compound, space group, theory, modulus of elasticity in shear [GPa], elastic modulus [GPa], experiment
Zr3InH2, P4/mmm, r2SCAN meta-GGA, 64, 162, -
PbPr2O2, I4/mmm, r2SCAN meta-GGA, 31, 78, -
FeAl2O4, Fd-3m, r2SCAN meta-GGA, 84, 222, "shear modulus = 84.5 GPa (hercynite, spinel, single crystal, 298 K)"
InAl2N3, Cmc21, r2SCAN meta-GGA, 104, 262, -